First-principles data

At the r2SCAN+rVV10 level, Mg6/Mo(110) (without surface reaction) (remark: this method missed its lab check; a larger cell may hold a lower, longer shape) shows an energy of the heaped or upright form less the flat-lying form of 1.53 eV.

According to r2SCAN+rVV10, a 5-atom Ag cluster on α-cristobalite SiO2(101) with 2.4 OSiMe3 and 2.4 OH per nm² (unreacted with the surface) (remark: this method missed its lab check; may include a change of the surface itself; an atom lies within the surface; the program warned about an electronic state; the flat form isn't level) has an energy of the heaped or upright form less the flat-lying form of 0.18 eV.

At the GGA-PBEsol level, Sb_4/θ-TaN(0001) with 1 ML NH occupying the next N sites (without surface reaction) (remark: the same calculation in r2SCAN+rVV10 missed its lab check; an idealized termination) shows an energy of the heaped or upright form less the flat-lying form of -1.60 eV.

At the r2SCAN+rVV10 level, a supported 2-atom Pt cluster on hydroxylated m-HfO$_{2}$($\bar{1}$11) bearing 2.3 terminal and 2.3 bridging OH groups per square nanometre (without surface reaction) (remark: this method missed its lab check; rests on an intact structure that is metastable against reacting with the surface) shows an energy of the heaped or upright form less the flat-lying form of 0.70 eV.

At the r2SCAN+rVV10 level, Zn_4 cluster on hydroxylated α-Al$_{2}$O$_{3}$(0001) with 15.3 bridging OH groups per nm² (without surface reaction) (remark: this method missed its lab check; the flat form isn't level) shows an energy of the heaped or upright form less the flat-lying form of -0.60 eV.

At the r2SCAN+rVV10 level, Sn_3 cluster on the bare WC(0001) surface with W as the outermost layer (without surface reaction) (remark: this method missed its lab check) shows an energy of the heaped or upright form less the flat-lying form of 2.39 eV.

According to r2SCAN+rVV10, Zn_6 on unpassivated Ge(100) p(2×2) (buckled-dimer reconstruction) (without surface reaction) (remark: this method missed its lab check; may include a change of the surface itself; an atom lies within the surface) has an energy of the heaped or upright form less the flat-lying form of 0.94 eV.

According to GGA-PBEsol, a 6-atom gold nucleus on the clean RuAl(110) surface (without surface reaction) (remark: the same calculation in r2SCAN+rVV10 missed its lab check; a larger cell may hold a lower, longer shape) has an energy of the heaped or upright form less the flat-lying form of 0.22 eV.

According to r2SCAN+rVV10, a 6-atom Zn cluster on bare TaC(100) (unreacted with the surface) (remark: this method missed its lab check; a larger cell may hold a lower, longer shape) has an energy of the heaped or upright form less the flat-lying form of 0.22 eV.

According to r2SCAN+rVV10, a 4-atom Re cluster on Ir(111) (unreacted with the surface) (remark: this method missed its lab check) has an energy of the heaped or upright form less the flat-lying form of 1.39 eV.

According to rev-vdW-DF2, Ti_2/β-Si$_{3}$N$_{4}$(10$\bar{1}$0), NH$_{2}$ density 4.5 nm⁻², NH density 4.5 nm⁻² (without surface reaction) (remark: the same calculation in r2SCAN+rVV10 missed its lab check; may include a change of the surface itself; rests on an intact structure that is metastable against reacting with the surface; the flat form isn't level) has an energy of the heaped or upright form less the flat-lying form of 0.66 eV.

According to r2SCAN+rVV10, a 3-atom niobium nucleus on the clean NiAl(110) surface (without surface reaction) (remark: this method missed its lab check) has an energy of the heaped or upright form less the flat-lying form of 2.02 eV.

According to HSE06+D3(BJ)//r2SCAN+rVV10, a Pd cluster of 4 atoms on the Si(111) surface, each top Si site bearing a single CH$_{3}$ (without surface reaction) (remark: the same calculation in r2SCAN+rVV10 missed its lab check; an atom lies within the surface; the lowest form lies wholly beneath the top layer; the two forms lie at unlike depths, so it's no preference of shape; the flat form isn't level) has an energy of the heaped or upright form less the flat-lying form of 7.25 eV.

At the GGA-PBEsol level, W3 cluster adsorbed on the clean (001) surface of monoclinic WO$_{3}$ (without surface reaction) (remark: the same calculation in r2SCAN+rVV10 missed its lab check; may include a change of the surface itself; an atom lies within the surface; rests on an intact structure that is metastable against reacting with the surface; the flat form may be barely stable, or a saddle; the flat form isn't level) shows an energy of the heaped or upright form less the flat-lying form of 0.35 eV.

At the GGA-PBEsol level, a 4-atom Mn cluster on bare InP(110) (unreacted with the surface) (remark: the same calculation in r2SCAN+rVV10 missed its lab check; may include a change of the surface itself; an atom lies within the surface; rests on an intact structure that is metastable against reacting with the surface; its magnetic state differs between methods; the flat form isn't level) shows an energy of the heaped or upright form less the flat-lying form of -1.00 eV.

At the GGA-PBEsol level, 6-atom Fe cluster on a free-standing MoS$_{2}$ monolayer with 1/16 of the top-layer S atoms removed (without surface reaction) (remark: the same calculation in r2SCAN+rVV10 missed its lab check; the flat form isn't level) shows an energy of the heaped or upright form less the flat-lying form of -1.70 eV.

At the HSE06+D3(BJ)//r2SCAN+rVV10 level, a 4-atom Pd cluster on bare wurtzite ZnO(10-10) (unreacted with the surface) (remark: the same calculation in r2SCAN+rVV10 missed its lab check; the flat form isn't level) shows an energy of the heaped or upright form less the flat-lying form of -0.21 eV.

According to GGA-PBEsol, a cluster of 4 Fe atoms on the clean rutile TiO$_{2}$(110) surface (without surface reaction) (remark: the same calculation in r2SCAN+rVV10 missed its lab check; depends on the slab's thickness) has an energy of the heaped or upright form less the flat-lying form of 0.37 eV.

At the GGA-PBEsol level, a 3-atom gold cluster on oxygen-covered W(110) (1/2 monolayer, three-fold hollows, 2×1) (without surface reaction) (remark: the same calculation in r2SCAN+rVV10 missed its lab check) shows an energy of the heaped or upright form less the flat-lying form of 0.74 eV.

At the GGA-PBEsol level, a 4-atom Bi cluster on monolayer 1T-SnS2 (unreacted with the surface) (remark: the same calculation in r2SCAN+rVV10 missed its lab check) shows an energy of the heaped or upright form less the flat-lying form of -1.10 eV.

At the GGA-PBEsol level, Sb_6 cluster on monolayer MoSe$_{2}$ (without surface reaction) (remark: the same calculation in r2SCAN+rVV10 missed its lab check; the flat form isn't level) shows an energy of the heaped or upright form less the flat-lying form of -1.83 eV.

At the GGA-PBEsol level, a 5-atom Re cluster on the clean TiSi$_{2}$ (C54) (001) surface (without surface reaction) (remark: the same calculation in r2SCAN+rVV10 missed its lab check; rests on an intact structure that is metastable against reacting with the surface; the thin slab distorts; the surface is metastable, as it has a lower form) shows an energy of the heaped or upright form less the flat-lying form of -0.91 eV.

According to GGA-PBEsol, a 5-atom Mg cluster on monolayer h-BN (unreacted with the surface) (remark: the same calculation in r2SCAN+rVV10 missed its lab check; a larger cell may hold a lower, longer shape) has an energy of the heaped or upright form less the flat-lying form of -0.67 eV.

At the rev-vdW-DF2 level, a 3-atom magnesium nucleus on the clean AlN(10$\bar{1}$0) surface (without surface reaction) (remark: the same calculation in r2SCAN+rVV10 missed its lab check) shows an energy of the heaped or upright form less the flat-lying form of 0.19 eV.